Computed values

We ran DFT-PBEsol on the (010) surface of CuGe2As3 (Imm2) (11.8 Å film) and found that its electronic density of states near the Fermi level (within about 0.2 eV) is 0.187 states/eV per atom.
When a nanosheet of MoVTe4 (Cm) (1 monolayer) is calculated with mBEEF (remark: doubtful), the electronic density of states near the Fermi level (within about 0.2 eV) is 0.411 states/eV per atom.
We ran DFT-r2SCAN on the (100) face of YNi2Sb2 (P4/nmm) (thickness t = 4.4 Å) and found that its electronic density of states near the Fermi level (within about 0.2 eV) is 0.589 states/eV per atom.
We ran DFT-r2SCAN on the (11-20) face of BaSrRhGe (R3m) (thickness t = 4.3 Å) (remark: doubtful) and found that its electronic density of states near the Fermi level (within about 0.2 eV) is 0.790 states/eV per atom.
When the (100) face of LaCo2Ga5 (Immm) (thickness t = 9.9 Å) is calculated with BEEF-vdW, the electronic density of states near the Fermi level (within about 0.2 eV) is 0.672 states/eV per atom.
We ran DFT-r2SCAN on a (100) film of La5Ir2Zn5 (about 12 Å thick (on the ordered crystal's own axes), with Sc for the outermost La) and found that its electronic density of states near the Fermi level (within about 0.2 eV) is 0.852 states/eV per atom.
When the (110) surface of Y2PdGa (Fm-3m) (5.0 Å film) is calculated with DFT-PBEsol, the electronic density of states near the Fermi level (within about 0.2 eV) is 1.009 states/eV per atom.
When the (010) face of Ba6NO3F2 (C2/m) (thickness t = 5.9 Å) is calculated with DFT-r2SCAN, the electronic density of states near the Fermi level (within about 0.2 eV) is 0.339 states/eV per atom.
We ran DFT-HSE06 on the (001) face of Pd8GaTe2 (P-1) (thickness t = 12.7 Å) and found that its electronic density of states near the Fermi level (within about 0.2 eV) is 0.327 states/eV per atom.
We ran DFT-PBEsol on the (100) face of ThCr2Si2-type NpFe2Ge2 (thickness t = 4.0 Å) (remark: doubtful) and found that its electronic density of states near the Fermi level (within about 0.2 eV) is 1.015 states/eV per atom and its spin polarisation near the Fermi level is 46.37 %.
We ran DFT-r2SCAN on La5NS4 (I4/mmm) and found that its electronic density of states near the Fermi level (within about 0.2 eV) is 0.445 states/eV per atom.
When the (111) face of Pd2Ni6N (Fm-3m) (thickness t = 12.7 Å) is calculated with BLYP, the electronic density of states near the Fermi level (within about 0.2 eV) is 1.373 states/eV per atom.